According to r2SCAN+U, Ba5V5O14 (space group C2/m, #12) has an effective density of states at the valence band edge at 300 K of 5.9e+19 cm^-3, a valence-band separation Ev1 − Ev2 within the VBM spin channel of 0.13 eV and a separation of the valence-band edges of the two spin channels of 2.21 eV.

According to r2SCAN+rVV10, Sr3Ag2Bi4 (space group C2/m, #12) has a ⟨ε2^inter⟩ (800–2500 nm) of 27.

At the r²SCAN level, LaMg4Pd2 (space group Cmmm) shows a Pd quadrupolar coupling constant CQ (absolute value) of 114 MHz and a maximum palladium nuclear quadrupole resonance (NQR) frequency of 34.1 MHz.

At the r2SCAN+rVV10 level, NaUCl6 (space group C2/m, #12) shows an effective density of states at the valence band edge at 300 K of 3.5e+21 cm^-3, a valence-band separation Ev1 − Ev2 within the VBM spin channel of 0.99 eV and a separation of the valence-band edges of the two spin channels of 1.04 eV.